Calculated properties

With DD-r2SCAN, we obtain for F on O's site next to Ti on Hf's site in HfO2 (Pca21) (in its lowest form at each charge) (remark: not checked against measurements) a transition level above valence band (0/-1) of 5.23 eV, a pressure coefficient of the transition level's height above the valence band (0/-1) of 27 meV/GPa and a pressure coefficient of the transition level's depth below the conduction band (0/-1) of -15 meV/GPa.

Calculations on Re on S's site in free-standing monolayer 2H-MoS2 with rev-vdW-DF2 (remark: such values missed their lab check) yield a transition level above valence band (+1/0) of 0.14 eV, a transition level below conduction band (+1/0) of 1.58 eV, a transition level relative to the vacuum level (+1/0) of -6.02 eV, a transition level above valence band (0/-1) of 1.78 eV, a transition level below conduction band (0/-1) of -0.05 eV and a transition level relative to the vacuum level (0/-1) of -4.38 eV.

With dielectric-dependent range-separated hybrid r2SCAN, we obtain for Fe adatom on a freestanding 2H-WSe₂ monolayer (remark: such values missed their lab check) a transition level above valence band (+1/0) of 1.30 eV, a transition level below conduction band (+1/0) of 1.27 eV and a transition level relative to the vacuum level (+1/0) of -4.46 eV.

Calculations on Na on C's site in C (Fd-3m) (in its lowest form at each charge) with DD-r2SCAN (remark: the spin is unsure) yield a transition level above valence band (0/-1) of 3.45 eV, a pressure coefficient of the transition level's height above the valence band (0/-1) of 1 meV/GPa and a pressure coefficient of the transition level's depth below the conduction band (0/-1) of 4 meV/GPa.

Calculations on interstitial Cu in a-SiCN:H with 21 at.% H (ensemble mean over amorphous models, lowest-energy site in each) with DD-PBE0 on r2SCAN geometries (remark: not checked against measurements; the glass is a bond-switching model; charge or spin leaves the guest in some cells; the guest binds to a flaw of the glass in some cells) yield a transition level above valence band (+1/0) of 2.16 eV.

With HSE06, we obtain for Ag at the Ta position (AgTa) in B-Ta₂O₅ (remark: less sure for a partly filled d or f shell; the host's gap is unsure) a transition level above valence band (+3/-2) of 1.45 eV, a transition level below conduction band (+3/-2) of 3.31 eV, a transition level above valence band (-2/-3) of 1.93 eV, a transition level below conduction band (-2/-3) of 2.83 eV, a transition level above valence band (-3/-4) of 3.00 eV and a transition level below conduction band (-3/-4) of 1.76 eV.

Calculations on interstitial Zn (Znᵢ) in zincblende InSb with DD-RSH-CAM (remark: an unsure finite-size correction; a lower state may be missing; spin-orbit coupling matters here, and is left out; a less sure level; a charge may not be stable; this method missed its lab check) yield a transition level above valence band (+2/+1) of 0.17 eV and a transition level below conduction band (+2/+1) of 0.26 eV.

With r2SCAN with HSE06 band edges, we obtain for C at the O position (CO) in tetragonal BaTiO₃ (P4mm) (at the 2c position, 2 × Ti at ⟨d⟩ = 1.99 Å) (remark: the perfect host is probably unstable at 0 K; the host's gap is unsure) a transition level above valence band (+4/0) of 2.37 eV and a transition level below conduction band (+4/0) of 0.94 eV.

Calculations on interstitial Rh in a-SiCN:H with 39 at.% H (ensemble mean over amorphous models, lowest-energy site in each) with r2SCAN+rVV10 on r2SCAN geometries (remark: not checked against measurements; the glass is a bond-switching model) yield a transition level above valence band (+1/0) of 1.70 eV and a transition level above valence band (0/-1) of 1.87 eV.

With DD-r2SCAN, we obtain for Re at the Al position (ReAl) in wurtzite AlN (P6₃mc) (lowest-energy configuration for each charge state) (remark: not checked against measurements) a transition level above valence band (+2/+1) of 2.84 eV, a pressure coefficient of the transition level's height above the valence band (+2/+1) of -5 meV/GPa and a pressure coefficient of the transition level's depth below the conduction band (+2/+1) of 49 meV/GPa.

Calculations on Al at the Si position (AlSi) in hafnon (HfSiO₄) (spin-polarized, total moment 2 μB at charge state +1 and 1 μB at charge state 0) with HISS (remark: the same atoms are lower as another defect; this method missed its lab check) yield a transition level above valence band (+1/0) of 0.77 eV and a transition level below conduction band (+1/0) of 7.43 eV.

With DD-RSH-CAM, we obtain for Na at the Ti position (NaTi) in rutile (TiO₂) a transition level above valence band (+1/-3) of 1.12 eV and a transition level below conduction band (+1/-3) of 2.97 eV.